Formula, Space group, Method, Remark, Result, experiment
Fe2NiPt, "Pmmm, orthorhombic", r2SCAN meta-GGA, -, magnetisation 1.64 T; spin polarisation at Fermi level -56 %, "Fe0.5Pt0.25Ni0.25 (alloy, L1_0, P4/mmm): saturation magnetisation = 1.659 T (film)"
AgRuTaO6, "P312, trigonal", r2SCAN meta-GGA, elastically unstable, elastic constant (C11) 232 GPa; elastic constant (C12) 134 GPa; elastic constant (C13) 59.7 GPa; elastic constant (C33) 107 GPa; elastic constant (C44) -12.1 GPa; elastic constant (C15) -21.6 GPa, -
Cs4RbKAs2, "P-6m2, hexagonal", HSE06 hybrid DFT, -, calculated band gap 0.55 eV, -
alpha-MnB2O4, -, r2SCAN+U shifted to the HSE06 gap, -, onset of direct absorption at 1 per μm 6.28 eV; calculated onset above band gap 0.24 eV; onset of direct absorption at 10 per μm 7.26 eV; direct absorption at 589 nm 0.00 per μm; efficiency of an ideal solar cell 0.5 μm thick by direct absorption 0.0 %, -
TiNi5Al2, I4/mmm, r2SCAN meta-GGA, -, reflectance (450 nm) 60 %; reflectance (550 nm) 60 %; reflectance (633 nm) 66 %; reflectance (650 nm) 65 %, -
Zr2Pd9Bi, "P4/mmm, tetragonal", r2SCAN meta-GGA, -, reflectance (450 nm) 63 %; reflectance (550 nm) 62 %; reflectance (633 nm) 55 %; reflectance (650 nm) 55 %, -
CrFe2GaC, "P4/mmm, tetragonal", r2SCAN meta-GGA, -, wavelength (dip in reflectance) 390 nm; reflectance (dip in reflectance) 40 %, -
TlCeGeS4, P-1, r2SCAN+rVV10, -, formation energy -1.19 eV/atom, -